Compound; Case; Functional; Remark; Result
InGaZnO4 (amorphous, quench rate = 3 K/ps); O atom (neighbours Ga at 1.85 Å (which has 4 O), Ga at 2.04 Å (5 O), Ga at 2.19 Å (5 O), In at 2.19 Å (7 O)), undefected host, quenched structure no. 7, broadening width 1 eV, energies corrected to reproduce the experimental peak in ZnO; LAK with a full core hole on r2SCAN geometries; "not checked against measurements; a learned potential made the glass"; "peak cross-section of the O K-edge absorption (1st of 3 peaks) 1.06 Mb; peak cross-section of the O K-edge absorption (2nd of 3 peaks) 0.82 Mb; peak cross-section of the O K-edge absorption (3rd of 3 peaks) 0.38 Mb"
amorphous In-Zn-O with In:Zn = 5:1; "O atom (neighbours In at 2.08 Å (which has 5 O), In at 2.12 Å (5 O), In at 2.24 Å (6 O), In at 2.27 Å (6 O); 3.43 Å from the defect) at an O vacancy (charge +2; the missing O was bonded to 4 In; nearest metals In at 2.3 Å, In at 2.5 Å, In at 2.6 Å, In at 2.7 Å and Zn at 3.2 Å), broadened by 1 eV, energy scale aligned to the experimental peak of ZnO"; r2SCAN with half a core hole; "not checked against measurements; a learned potential made the glass"; "peak cross-section of the O K-edge absorption (1st of 3 peaks) 1.12 Mb; peak cross-section of the O K-edge absorption (2nd of 3 peaks) 0.88 Mb; peak cross-section of the O K-edge absorption (3rd of 3 peaks) 0.69 Mb"
amorphous In-Ga-Zn oxide (In:Ga:Zn = 2:3:1); "O atom (of a hydroxyl; neighbours Ga at 2.02 Å (which has 5 O), Ga at 2.06 Å (5 O), Zn at 2.06 Å (5 O); H at 0.985 Å; 0.98 Å from the defect) at interstitial H (charge +1; as a hydroxyl; nearest metals Ga at 2.6 Å, Zn at 2.6 Å, Ga at 2.6 Å, Ga at 2.9 Å and Ga at 3.3 Å), 1 eV broadening, energy scale calibrated to ZnO's measured peak"; r2SCAN with half a core hole; "not checked against measurements; a learned potential made the glass"; "peak cross-section of the O K-edge absorption (1st of 3 peaks) 1.03 Mb; peak cross-section of the O K-edge absorption (2nd of 3 peaks) 1.03 Mb; peak cross-section of the O K-edge absorption (3rd of 3 peaks) 1.03 Mb"
amorphous Ga-Zn-O with Ga:Zn = 1:2; O atom (neighbours Zn at 1.85 Å (which has 3 O), Zn at 1.94 Å (4 O), Zn at 1.99 Å (5 O), Zn at 2.48 Å (5 O)), undefected host, quenched structure no. 4, broadening width 1 eV, energies corrected to reproduce the experimental peak in ZnO; LAK with a full core hole on r2SCAN geometries; "not checked against measurements; a learned potential made the glass"; "peak cross-section of the O K-edge absorption (1st of 4 peaks) 0.89 Mb; peak cross-section of the O K-edge absorption (2nd of 4 peaks) 1.00 Mb; peak cross-section of the O K-edge absorption (3rd of 4 peaks) 0.44 Mb; peak cross-section of the O K-edge absorption (4th of 4 peaks) 0.65 Mb"
amorphous In-Zn-O with In:Zn = 1:2; O atom (neighbours In at 2.11 Å (which has 5 O), In at 2.14 Å (6 O), In at 2.14 Å (6 O), In at 2.27 Å (5 O)), undefected host, quenched structure no. 2, broadening width 1 eV, energies corrected to reproduce the experimental peak in ZnO; r2SCAN with half a core hole; "not checked against measurements; a learned potential made the glass"; "peak cross-section of the O K-edge absorption (1st of 3 peaks) 1.19 Mb; peak cross-section of the O K-edge absorption (2nd of 3 peaks) 0.98 Mb; peak cross-section of the O K-edge absorption (3rd of 3 peaks) 0.49 Mb"
amorphous Ga-Zn-O with Ga:Zn = 2:1; "O atom (of a hydroxyl; neighbours Ga at 1.88 Å (which has 4 O), Ga at 1.88 Å (4 O); H at 1.015 Å; 1.01 Å from the defect) at interstitial H (charge +1; as a hydroxyl; nearest metals Ga at 2.4 Å, Ga at 2.6 Å, Zn at 2.6 Å, Ga at 2.6 Å and Zn at 3.2 Å), broadened by 1 eV, energy scale aligned to the experimental peak of ZnO"; LAK with a full core hole on r2SCAN geometries; "not checked against measurements; a learned potential made the glass"; peak cross-section of the O K-edge absorption (the only peak) 1.61 Mb
amorphous In-Ga-Zn oxide (In:Ga:Zn = 2:1:3); O atom (neighbours Ga at 1.82 Å (which has 4 O), Zn at 1.97 Å (4 O), In at 2.19 Å (5 O)), defect-free, quenched sample 4, 1 eV broadening, energy scale calibrated to ZnO's measured peak; LAK with a full core hole on r2SCAN geometries; "not checked against measurements; a learned potential made the glass"; "peak cross-section of the O K-edge absorption (1st of 4 peaks) 0.90 Mb; peak cross-section of the O K-edge absorption (2nd of 4 peaks) 0.70 Mb; peak cross-section of the O K-edge absorption (3rd of 4 peaks) 0.37 Mb; peak cross-section of the O K-edge absorption (4th of 4 peaks) 0.37 Mb"
amorphous In-Ga-Zn-O (In:Ga:Zn = 1:1:2); O atom (neighbours Ga at 1.87 Å (which has 4 O), Zn at 1.90 Å (3 O), Zn at 2.00 Å (4 O), Zn at 2.38 Å (4 O)), undefected host, quenched structure no. 5, broadening width 1 eV, energies corrected to reproduce the experimental peak in ZnO; r2SCAN with a full core hole; "not checked against measurements; a learned potential made the glass"; "peak cross-section of the O K-edge absorption (1st of 2 peaks) 1.41 Mb; peak cross-section of the O K-edge absorption (2nd of 2 peaks) 0.43 Mb"
amorphous In-Ga-Zn-O (In:Ga:Zn = 10:1:1); "O atom (neighbours In at 2.11 Å (which has 5 O), In at 2.20 Å (5 O), In at 2.21 Å (5 O), In at 2.30 Å (4 O); 2.7 Å from the defect) at an O vacancy (charge 0; the missing O was bonded to 4 In; nearest metals In at 1.5 Å, In at 1.9 Å, In at 2.4 Å, In at 2.6 Å and In at 3.7 Å), broadened by 1 eV, energy scale aligned to the experimental peak of ZnO"; LAK with a full core hole on r2SCAN geometries; "not checked against measurements; a learned potential made the glass; includes a lasting rearrangement of the glass"; "peak cross-section of the O K-edge absorption (1st of 2 peaks) 1.06 Mb; peak cross-section of the O K-edge absorption (2nd of 2 peaks) 0.68 Mb"
amorphous In-Ga-Zn-O (In:Ga:Zn = 3:2:1); O atom (neighbours In at 2.02 Å (which has 5 O), In at 2.06 Å (5 O), In at 2.10 Å (6 O)), undefected host, quenched structure no. 7, broadening width 1 eV, energies corrected to reproduce the experimental peak in ZnO; LAK with a full core hole on r2SCAN geometries; "not checked against measurements; a learned potential made the glass"; "peak cross-section of the O K-edge absorption (1st of 3 peaks) 0.84 Mb; peak cross-section of the O K-edge absorption (2nd of 3 peaks) 0.91 Mb; peak cross-section of the O K-edge absorption (3rd of 3 peaks) 0.39 Mb"